Calculated properties

[r²SCAN] FeB-type HfSi [Pnma], +1% biaxial strain in the (100) plane: longest distance from Si to its first shell of neighbours = 2.874 Å, strain normal to the (100) plane = -0.778 %
[r²SCAN] dimagnesium silicate [#36], under 15 GPa: longest distance from Si to its first shell of neighbours = 1.839 Å, change in volume = -6.482 %
[r²SCAN] ordered Ge1.5Si1.5C [#25], under 1.5 GPa: longest distance from Si to its first shell of neighbours = 2.310 Å, change in volume = -1.203 %
[r²SCAN] ordered Si0.5Ge0.5 [#44]: longest distance from Si to its first shell of neighbours = 2.425 Å
[r²SCAN] Sr2Ni2Si5Ge [Amm2]: longest distance from Si to its first shell of neighbours = 2.552 Å
[r²SCAN] orthorhombic MgSiN2 [Pna21]: longest distance from Si to its first shell of neighbours = 1.758 Å
[r²SCAN] C49 titanium disilicide [#63], uniaxial strain ε = +3% along [001]: longest distance from Si to its first shell of neighbours = 3.184 Å, mean transverse strain = -0.710 %
[r²SCAN] CrB-type calcium monosilicide [#63], uniaxial strain ε = -2% along [100]: longest distance from Si to its first shell of neighbours = 2.445 Å, mean transverse strain = 0.456 %
[r²SCAN] sinoite (disilicon dinitride oxide), (001) biaxial strain, ε = +1.5%: longest distance from Si to its first shell of neighbours = 1.741 Å, strain normal to the (001) plane = -0.457 %
[r²SCAN] ordered Ge0.75Si0.25 [#51], (010) biaxial strain, ε = +3%: longest distance from Si to its first shell of neighbours = 2.467 Å, strain normal to the (010) plane = -1.153 %
[r²SCAN] Mg4Si3GeN8 [#1], uniaxial strain ε = +2.4% along [010]: longest distance from Si to its first shell of neighbours = 1.782 Å, mean transverse strain = -0.613 %
[r²SCAN] α-strontium metasilicate, (001) biaxial strain, ε = +2.4%: longest distance from Si to its first shell of neighbours = 1.680 Å, strain normal to the (001) plane = -1.956 %